3R-InSe, -2.4% uniaxial strain along [11-20], other dimensions held / r²SCANh / calculated energy band gap: 1.44 eV; vs measured: unstrained InSe (rhombohedral, R3m): band gap = 1.32 eV (indirect)
CdZn4STe4 in I-4, on the lattice of MgZn4STe4 / PBEsol / calculated energy band gap: 1.14 eV
InAl2As2Bi in P3m1, #156 / r2SCAN (remark: doubtful: the gap is so narrow that the bands may be crossed or inverted) / calculated energy band gap: 0.07 eV
Cu3AgBr4Cl4 in C2/m, #12 / HSE06+D3(BJ) / calculated energy band gap: 0.00 eV
TaNb2N in Cmmm, #65, on the lattice of TaCr2N / HSE06 / calculated energy band gap: 0.00 eV
NaLi2AgI4 in I-42m, #121, -1.5% uniaxial strain along [110] / HSE06 / calculated energy band gap: 4.20 eV
α-CuInSe2, at 1 GPa / r2SCAN (remark: doubtful: the gap is so narrow that the bands may be crossed or inverted) / calculated energy band gap: 0.07 eV; vs measured: CuInSe2 (chalcopyrite, I-42d) at ambient pressure: band gap = 1.02 eV (approximate)
HfTi2GeC4 in P3m1, #156, on the lattice of HfTi2SiC4 / HSE06 / calculated energy band gap: 1.44 eV